Simulation summary

* Ce-doped o-HfO2 (Pca2₁) at 12.5% of the cation sites, with the dopants layered in successive adjacent cation planes perpendicular to a, no applied stress, Hf28Ce4O64 supercell, polarization reversed uniformly by way of the tetragonal phase: HSE06 on r2SCAN+rVV10 geometries (remark: not checked against measurements; the tetragonal structure is no minimum here, so the path may pass by others) energy barrier to polarisation reversal, ΔEb 56.3 meV per formula unit
* gas-phase reaction SnMe(NMe2)3 + HF → SnMeF(NMe2)2 + HNMe2: ωB97M(2)//PBE0-D3(BJ) (remark: not checked against measurements; the reactants first form a complex; the barrier from the reactants' complex may be much higher) single-step enthalpy barrier at 298 K from separated reactants -56.6 kJ/mol
* gas-phase reaction NbF5 → NbF4 + F: a collision-limit estimate on CCSD(T)//PBE0-D3(BJ) with Lindemann falloff (remark: not checked against measurements) log₁₀ kub (s⁻¹), upper bound at T = 300 °C and p(N2) = 100 Pa -28.7
* gas-phase reaction P(NHtBu)3 → P(NHtBu)2 + NHtBu: PBE0-D3(BJ) (remark: not checked against measurements) enthalpy of bond dissociation at 298 K 299.9 kJ/mol, entropy of reaction at 298 K and 1 bar 226 J/(mol K)
* cubic Ni3Si (Pm-3m), substitutional Cl (Cl_Ni) in the off-centre configuration: r2SCAN (remark: not checked against measurements) ΔEf relative to the most stable Cl site (Ni-rich limit set by E_f = 0 for a native defect) 1.83 eV, ΔEf relative to the most stable Cl site (Si-rich limit set by E_f = 0 for a native defect) 0.00 eV, relative formation energy of Cl (most stable site = 0) at chemical potentials midway between the two limits 0.78 eV
* CHCHCHCC adsorbed on Cu(111): r2SCAN+rVV10//rev-vdW-DF2 (remark: the same calculation in rev-vdW-DF2 missed its lab check) E_form using CH4 gas and H2 gas as references 8.32 eV
* BBr3 on Mo(111): optB88-vdW//rev-vdW-DF2 (remark: the same calculation in rev-vdW-DF2 missed its lab check; some starts fell apart, so it may be short-lived) adsorption energy ΔE_ads (exothermic negative) -3.09 eV, formation energy w.r.t. HBr(g) + BH3(g) + H2(g) -5.19 eV
* unpassivated, adsorbate-free p(2x2) Ge(100) with asymmetric surface dimers, GeCl4 adsorbed, 1.28 nm² surface unit cell: r2SCAN+rVV10 shortest Cl–Ge distance between the molecule and the surface (Cl in the molecule, Ge in the surface) 3.18 Å
* amorphous SiO2 surface with an OH density of 4.1 nm⁻², reaction O-H* + SiH3(NSi2H6) → O-SiH3* + disilazane (first ligand exchange), surface cell area 1.45 nm²: r2SCAN+rVV10 (remark: one patch of a glass that a learned potential made) ZPE(TS) − ZPE(adsorbed state) -0.06 eV, ΔZPE of the transition state relative to the separated reactants -0.02 eV, ZPE correction to the adsorption energy of the unreacted adsorbed state 0.04 eV, ZPE correction to the reaction energy, separated reactants → separated products -0.02 eV
* fluorinated β-Ga2O3(010) with 11.6×10¹⁴ F/cm², reaction Ga(CH3CN)* + CH3CN(g) → Ga(CH3CN)2* at a top Ga atom (originally bonded to 3 F and 2 O), surface unit cell of 1.37 nm²: RPBE//r2SCAN+rVV10 (remark: not checked against measurements; a state may be metastable; the surface is metastable, as it has a lower form) reaction energy of the ligand's uptake 0.70 eV
* gas-phase reaction In(vinyl)Cl2 → InHCl2 + C2H2: r2SCAN-D4//PBE0-D3(BJ) (remark: not checked against measurements) single-step enthalpy barrier at 298 K 248.1 kJ/mol
* orthorhombic RhSi (Pnma), single Rh self-diffusion hop by the vacancy mechanism, jump distance 2.84 Å, fractional displacement (-0.5, 0, -0.1): PBEsol (remark: not checked against measurements) forward hop barrier 2.64 eV
* aqueous half-reaction [Pt(OH)2(H2O)4]²⁺ + 2 e⁻ ⇌ [Pt(OH)2(H2O)2] + 2 H2O: PBE0-D3(BJ)/SMD//B3LYP-D4 with 12 explicit outer waters (remark: the method's mean absolute error on like measurements is 0.19 V) standard redox potential (vs. SHE) 0.88 V
* cubic Rh (Fm-3m), bound vacancy–phosphorus pair, vacancies in thermal equilibrium, P2 partial pressure of 1 bar, neglecting compound formation: r2SCAN (remark: not checked against measurements; it has a very soft mode at the vacancy, so its vibrations are rough; beyond the dilute limit, so only a formal value) common logarithm of the equilibrium P-to-host atom ratio in solid solution at 100 °C 14.7, common logarithm of the equilibrium P-to-host atom ratio in solid solution at 400 °C 7.1, common logarithm of the equilibrium P-to-host atom ratio in solid solution at 800 °C 3.7
* gas-phase dissociation Mo(CO)3(CNMe) → Mo(CO)2(CNMe) + CO, CNMe: methyl isocyanide: B2GP-PLYP-D3(BJ)//ωB97X-D3(BJ) (remark: not checked against measurements) ΔE_diss(0 K) 1.90 eV
* a shorted capacitor of polar (Pca21) ZrO2 (001) between N-ended MoN(0001) electrodes, 8 cation planes thick, NiAs-type MoN strained to fit the film, abrupt single-domain model, polarization counted from cubic fluorite: RPBE on r2SCAN+rVV10 geometries (remark: the same calculation in r2SCAN+rVV10 missed its lab check; the electrode is strained by up to 7.6%; an electrode reconstructed; includes any change in the interface's bonding) electron barrier change ΔΦn upon polarization switching (away from the electrode minus toward it) -1.37 eV
* hydroxylated monoclinic ZrO2(-111), with 4.5 bridging OH per nm², surface Zr atom (bonded to 6 O, and to O of the adsorbate; 1.6 Å below the adsorbate-free surface's top heavy atom) beside the adsorbed product of the step O-Hf(C5H5)(NMe2)2* + H2O → O-Hf(C5H5)(NMe2)(OH)* + HNMe2 (earlier: HfCp(NMe2)3 binds at O-H and loses NMe2 as HNMe2), coverage 0.75 per nm²: PBEsol ΔSCF on r2SCAN+rVV10 geometries (remark: its lab check passed, but had no case like this; its calibration, in a metal, may not carry over; the product may have lower forms; less sure for a transition metal in a compound) Zr 3d5/2 core ionization energy (relative to the vacuum level of the surface with no adsorbate, calibrated using one experimental peak) 185.80 eV
* a free-standing (101) film of 5 cation layers cut from tetragonal (P42/nmc) Hf0.5Zr0.5O2, indexed on a 3.6 × 3.6 × 5.2 Å cell, Hf and Zr in alternate planes, with 1 × (3 O replaced by 2 N) on each face per 45 Å² cell: r2SCAN+rVV10 (remark: not checked against measurements; it may have no barrier to the lower form; only metastable) average Bader charge on the cations of cation plane 1, counting from the surface of higher vacuum energy 2.56 e, average Bader charge on the cations of cation plane 2, counting from the surface of higher vacuum energy 2.66 e, average Bader charge on the cations of cation plane 3, counting from the surface of higher vacuum energy 2.68 e, average Bader charge on the cations of cation plane 4, counting from the surface of higher vacuum energy 2.65 e, average Bader charge on the cations of cation plane 5, counting from the surface of higher vacuum energy 2.56 e
* Al3Ir (P63/mmc): TASK (remark: not checked against measurements; the lattice has imaginary phonons at 295 K in one or more functionals) spin-summed Fermi surface area 9.03 Å⁻², vF (Fermi-surface average) 7.08 ×10⁵ m/s, g(EF), electronic density of states per atom at the Fermi level 0.151 states/(eV atom)
* gaseous MoO(OH)2, name: dihydroxooxomolybdenum: PBE0-D3(BJ)//ωB97X-D3(BJ) (remark: not checked against measurements; a ground state's spin is unsure) vertical ionization energy 8.59 eV, adiabatic IE 7.95 eV, electron affinity (vertical) 0.88 eV, adiabatic EA 1.14 eV
* 4H-SiC, point defect B_C, C_k site, net magnetic moment 1 μB when the charge is 0 and 0 μB when it is -1: HISS (remark: such barriers missed their lab check, and real ones can be far lower) classical thermal barrier for electron capture from the 1D configuration-coordinate model, starting charge state 0 2.36 eV, Marcus hole-capture barrier, q = -1 0.06 eV
* hexagonal Ti5Si3 (P63/mcm), neutral point defect V_Ti: RPBE on r2SCAN geometries (remark: not checked against measurements) formation energy with μ_Ti = E_bulk(Ti) 2.67 eV
* reaction Ti(N(CH3)2)3Cp(g) + 4 Al(CH3)3(g) + 9/2 H2(g) → Al3Ti(s) + AlCp(g) + 3 CH3NCH2(g) + 12 CH4(g): CCSD(T) with measured sublimation enthalpies and rev-vdW-DF2's formation energy of the solid 298 K reaction enthalpy -2.32 eV
* amorphous indium gallium zinc oxide with an atomic ratio of In:Ga:Zn = 2:1:2, O atom (neighbours Ga at 1.85 Å (which has 3 O), Zn at 2.13 Å (5 O), Zn at 2.14 Å (5 O), In at 2.26 Å (5 O); 2.87 Å from the defect) at an O vacancy (charge +1; the missing O was bonded to 2 In, 1 Ga and 1 Zn; nearest metals Ga at 1.8 Å, Zn at 1.9 Å, In at 2.7 Å, In at 2.7 Å and Zn at 3.3 Å): HSE06 on r2SCAN geometries (remark: a learned potential made the glass; this form is never the stable one in HSE06) site-projected s spin magnetisation (PAW sphere) 0.004 electrons, p-electron spin moment of the atom within its PAW sphere 0.040 electrons
* La-doped wurtzite GaN with La on 33.3% of cation sites, (0001) epitaxial film, 0% biaxial strain, alloy modeled by one Ga32La16N48 SQS: r2SCAN (remark: not checked against measurements) static dielectric constant perpendicular to c at fixed strain 17.29, κ33 (static, fixed strain) 20.06
* Sc-doped wurtzite AlN with Sc on 37.5% of cation sites, no applied stress, one SQS realization with cell contents Al30Sc18N48, uniformly poled (one domain): PBEsol d33 39.8 pm/V, d31 -14.1 pm/V, d15 -2.4 pm/V, clamped-film piezoelectric coefficient d33,f along c 16.85 pm/V
* SF4 adsorbate on the clean (110) surface of tungsten, coverage 0.88 per nm², reacted: split into S (on W) and 4 × F (on W), 4 S-F bonds opened: rev-vdW-DF2 (remark: the same calculation in r2SCAN+rVV10 missed its lab check; other products may be lower) reactive adsorption energy relative to the gas-phase molecule (negative = exothermic) -10.91 eV
* clean (0001) surface of ruthenium, full inhibitor layer of (dimethylamino)dimethyl(3,3,3-trifluoropropyl)silane (bound by SiMe2(C2H4CF3)(NMe2) → SiC7H15NF3* + ½ H2), supercell area 1.57 nm², surface density 1.9 molecules per nm²: r2SCAN+rVV10 largest opening diameter after removal of the most weakly bound molecule 5.2 Å, fractional surface coverage by the molecules' van der Waals spheres 0.92, largest pinhole diameter 1.3 Å, average height of each molecule's highest atom above the surface 6.2 Å
* cubic RhAl (Pm-3m), aluminum atoms randomly occupying rhodium lattice sites, 24% of Rh sites, equivalent to 11.8 per 100 total lattice sites: PBEsol (remark: a cell changed shape, which a film might not allow) g(EF), electronic density of states per atom at the Fermi level 0.37 states/(eV atom)
* Gd-doped layered hexagonal Ga0.75Sc0.25N (2.08% of cation sites, layers held flat), stress-free, Ga35Sc12GdN48 SQS supercell, one configuration: LDA (remark: not checked against measurements) lattice parameter a 3.405 Å, c-axis lattice constant 4.528 Å
* the second transition state in the aqueous cleavage of the Si-O bond of Si(OSiH3)2F-OSiH3 (a cluster model of SiO2) by HCl, 3 further explicit waters, etchant at 1 mol/L, its parts already together, associative path; at this point: Si-O breaks and H transfer: B3LYP-D4/C-PCM d(Si–O) for the bond to the leaving group 2.289 Å, imaginary-mode frequency νi (magnitude) 146 cm-1
* gas-phase dissociative electron attachment e⁻ + MoO2MeCl → MoO2Cl + CH3⁻: B2GP-PLYP-D3(BJ)//ωB97X-D3(BJ) (remark: not checked against measurements) thermodynamic threshold (T = 0 K) 3.09 eV